First-principles data

According to SOGGA, monoclinic RbK3Ga4H4 (Pm) has a volume of 21.6 Å³/atom.

At the r2SCAN+rVV10 level, a Se substitutional on O (site 2 of 4) in orthorhombic BiIO4 (Pca21) (1 in 16) shows a substitution energy of 2.94 eV.

At the HISS level, a neutral Ti vacancy (site 2 of 2) in WTi3O8 (Immm) (36-atom cell) shows a net spin moment of the cell of 2 μB and a largest spin moment on one atom of 0.416 μB.

At the HSE06 level, As substituting for Si in Ti6GaSi (P-6m2) (1 in 6) shows a substitution energy of -0.07 eV.

According to HSE06, a (001)-cut slab of LaCuIn2 (about 11 Å thick (on the ordered crystal's own axes)) has a calculated band gap of 0.00 eV.

At the r2SCAN level, an Al substitutional on Ni (6-fold site) in hexagonal ScNi5 (P6/mmm) (3.33% Al) shows a lattice constant a of 4.722 Å, a lattice constant c of 3.917 Å, a mean distance from the doped site to its 6 nearest neighbours of 2.411 Å and a change in volume per atom of 0.759 %.

According to PBEsol, hexagonal Ni3AgIn2 (P-6m2) has a density of states within about 0.4 eV of the Fermi level of 0.742 states/eV per atom.

At the r2SCAN+rVV10 level, V substituting for Ge in thortveitite-type Sc2Ge2O7 (C2/m) (1 in 6) (remark: doubtful: it includes the strain energy of another functional's geometry) shows a substitution energy of -2.06 eV.

According to Hartree-Fock, trigonal CsScCdBr6 (P312) has a calculated widest gap near the Fermi level of 11.42 eV and a calculated gap between filled and empty levels of 11.42 eV.

At the HSE06 level, a (010) slab of monoclinic InAl2Sb3 (Cc) (13.3 Å film) shows a mean distance to the nearest neighbour of 2.686 Å, a distance between the film's outermost nuclei of 11.61 Å and a shortest distance between two atoms of 2.635 Å.

According to PET-OMat-S (machine-learned potential), rhombohedral Li4BaBi2 (R-3m) has an elastic constant C44 of 15.53 GPa, a Poisson's ratio (Hill average) of 0.184, a longitudinal speed of sound in a polycrystal of 3.134 km/s, a transverse speed of sound in a polycrystal of 1.950 km/s and an elastic Debye temperature of 214.8 K.

According to r2SCAN+rVV10, a nanosheet of Cu2CrSe4 has a calculated widest gap near the Fermi level of 0.272 eV and a calculated gap between filled and empty levels of 0.272 eV.

According to PBEsol, trigonal Co2Ga2Ge (P-3m1) (remark: without LO-TO splitting) has a highest zone-center phonon frequency of 283 cm-1.

At the MACE-MPA-0 (machine-learned potential) level, a (110) slab of tetragonal Zr2Ni2GaSb (I-42d) (8.4 Å film) shows a surface energy of 1.53 J/m2.

According to r2SCAN, Pb substituting for Bi in Y3Sc3RuBi2 (P31m) (1 in 6) (remark: doubtful: the average over energy may be far from the value at the Fermi level itself, and can even change the other way) has a density of states within about 0.4 eV of the Fermi level of 0.850 states/eV per atom.

At the HSE06 level, a (010) slab of orthorhombic Hf2WTiO8 (Imm2) (10.1 Å film) (remark: doubtful) shows a calculated band gap of 0.36 eV.

At the r2SCAN+D3(BJ) level, the (110) surface of YAg8 (I4/mmm) (6.2 Å film) shows a work function of 4.23 eV.

According to HSE06, the (100) surface of YSc2Sb3 (I4/mmm) (8.4 Å film) has a calculated band gap of 0.00 eV.

At the GAM level, a (10-10) slab of D019 Fe3Ga (13.2 Å film) shows a density of states within about 0.2 eV of the Fermi level of 0.797 states/eV per atom, a spin polarisation near the Fermi level of -52.75 % and a largest spin moment on one atom of 2.725 μB.

At the r2SCAN level, a neutral vacant As site (next to 6 Ca and 3 Cu) in trigonal CaCuAs (P31m) (27-atom cell) shows a mean outward shift of the defect site's first shell of neighbours of 0.018 Å and a largest shift of a host atom of 0.240 Å.

According to PBEsol, a neutral N interstitial in monoclinic Hf3Rh2NiGa2Al (Cm) (27-atom cell, from the pure elements) has a formation energy of -1.00 eV.

At the r2SCAN+D3(BJ) level, orthorhombic HRhS2 (Pmn21) shows a formation energy of -0.49 eV/atom.

According to PBEsol, a Hf substitutional on Lu in rhombohedral LuCuO2 (R-3m) (1 in 7) has a calculated widest gap near the Fermi level of 2.312 eV and a calculated gap between filled and empty levels of 0.000 eV.

According to PBEsol, a (001) slab of orthorhombic Mg3WN3 (Cmcm) (4.4 Å film) has an ionization energy of 2.99 eV.